DFT results

Crystal; Space group; Case; Functional; Remark; Result
SiH3N(CH3)2* → SiH2N(CH3)2* + H* on Ru/Si-terminated RuSi(110) (CsCl-type) with 7.2 Cl per nm² already adsorbed; -; 0.97 nm² surface supercell; rev-vdW-DF2; "this method missed its lab check on clean surfaces' barriers; the surface itself rearranges; the layer rearranges into a higher form than its reference, and a lower one may exist; the barrier may be too high, as the path starts above the reactants' lowest state"; reaction barrier measured from the adsorbed reactant 0.55 eV
HfO2(-111) (monoclinic, hydroxylated, 2.3 terminal OH nm⁻² + 2.3 bridging OH nm⁻²); -; "surface Hf atom (bonded to 6 O and H; 1.7 Å below the adsorbate-free surface's top heavy atom) beside intact adsorbed Hf(NEt2)4, θ = 0.57 nm⁻²"; HSE06 ΔSCF on r2SCAN+rVV10 geometries; "its lab check passed, but had no case like this; at best metastable, as a reacted form is lower; less sure, as electrons probably drifted into a level that the hole pulls down; less sure for a transition metal in a compound"; E_B(Hf 4f7/2) − E_B(substrate Hf 4f7/2) 0.14 eV
a rearranged form of bare monoclinic ZrO2(001), after replacing 0.9 O per nm² by 2 Br each; -; 1.07 nm² cell; r2SCAN+rVV10; -; "⟨q_Bader⟩ before modification, surface Zr sites taking up 1 added Br 2.62 e; mean net atomic charge (Bader) after modification, surface Zr with 1 added Br neighbors 2.58 e; pre-modification average Zr–O back-bond distance (bonds that remain unbroken) at surface Zr sites that bind 1 added Br 2.104 Å; average backbond length to O after the modification for surface Zr bound to 1 of the added Br (intact backbonds only) 2.089 Å"
ZrSiO4; I41/amd; N on O's site next to P on Si's site, charge +1, spin 1/2, about Cs symmetry, nucleus: O with 1 P at 1.54 Å and 2 Zr at 2.20 to 2.42 Å, 2.43 Å from the atom with the most spin; r2SCAN on HSE06 geometries; in a test radical the isotropic part was over 25% off the all-electron value; "¹⁷O hyperfine coupling (A_xx + A_yy + A_zz)/3 -0.42 MHz; anisotropic part b of the ¹⁷O hyperfine interaction (A∥ = a_iso + 2b) -3.99 MHz"
amorphous indium-gallium oxide (1:5 In:Ga); -; "Ga atom (bonded to 4 O and 1 H; to 4 O without the defect; 1.73 Å from the defect) at an O vacancy holding one H (charge +1; as H on metal; the missing O was bonded to 1 In and 2 Ga; nearest metals Ga at 1.7 Å, Ga at 1.8 Å, In at 2.6 Å, Ga at 3.3 Å and In at 3.7 Å)"; r2SCAN meta-GGA; "such values missed their lab check; a learned potential made the glass"; "⁷¹Ga quadrupole coupling constant (C_Q) 16.5 MHz; electric field gradient asymmetry parameter 0.15"
rhombohedral MoS2; -; substitutional Bi on the Mo site (Bi(Mo)); HSE06 hybrid DFT; "spin-orbit coupling matters here, and is left out; a charge may not be stable; this method missed its lab check"; "(1-/2-) charge transition level above the VBM 1.08 eV; (1-/2-) charge transition level below the CBM 0.22 eV"
B diffusion along the Σ3 (111)[1-10] symmetric tilt grain boundary in fcc Rh; -; -; r2SCAN meta-GGA; this method missed its lab check; "E_m(B_i) along [1-10] 1.66 eV; E_m(B_i) along [11-2] 1.66 eV"
WC; P-6m2, hexagonal; WC-type, uniaxial strain perpendicular to (0001), lateral lattice parameters fixed; r2SCAN meta-GGA; -; "separation of the tungsten–carbon neighbours most extended by the load at 0% applied tensile strain 2.199 Å; separation of the tungsten–carbon neighbours most extended by the load at 1.2% applied tensile strain 2.210 Å; separation of the tungsten–carbon neighbours most extended by the load at 3% applied tensile strain 2.227 Å; separation of the tungsten–carbon neighbours most extended by the load at 6% applied tensile strain 2.255 Å; separation of the tungsten–carbon neighbours most extended by the load at 9% applied tensile strain 2.284 Å; separation of the tungsten–carbon neighbours most extended by the load at 12% applied tensile strain 2.313 Å"